First-principles data

At the DFT-PBEsol level, VAlCs$_2$Te$_4$ [No. 5] shows a mean atomic volume of 39.0 A^3/atom.
At the PET-OMat-S (machine-learned potential) level, LiNa$_2$Sb [No. 194] shows a mean atomic volume of 26.2 A^3/atom.